DFT (PBEsol) gives Heusler LiPd2Ge [Fm-3m] an electronic DOS in a window of about ±0.4 eV centered on the Fermi energy of 0.460 states/eV per atom.
revTPSS gives ordered Hf0.25Zr0.75N [Pm-3m] an electronic DOS in a window of about ±0.4 eV centered on the Fermi energy of 0.326 states/eV per atom and a mixing energy relative to ZrN and HfN in the Fm-3m structure of 2.935 meV/atom.